Simulation summary

r²SCAN+rVV10 run on Li1 Pb2 Te4 Y1 (space group P2/m) finished: mean electron effective mass = 0.59 m_e
r²SCAN+rVV10 run on Br6 Cs1 Gd1 Na2 (space group R3) finished: electron density of states mass = 30 m_e, effective density of conduction states at 300 K = 4.2e+21 per cm³, distance to the next conduction band of its spin = 0.03 eV, distance to the conduction bottom of the other spin = 1.18 eV, hole mass = 3.4 m_e, hole density of states mass = 12 m_e